First-principles data

HISS run on cubic lithium hexahydridoplatinate(IV) in Fm-3m, (111)-oriented surface, film thickness 11.4 Å finished: electron affinity = 2.52 eV
HSE06 hybrid DFT run on hexagonal Ag1 Ba1 Sb1 in P-6m2 finished: calculated widest band gap in the vicinity of the Fermi level = 0.565 eV, calculated HOMO-LUMO gap = 0.565 eV
DFT-LDA run on LaY4P5 in Immm, (100) surface, 8.0 Å film finished: density of states within about 0.2 eV of the Fermi energy = 0.134 states/eV per atom
PET-MAD-S 1.6 (machine-learned potential) run on monoclinic As3 B5 Sb2 in C2 (remark: without LO-TO splitting) finished: highest Γ-point phonon frequency = 662 cm^-1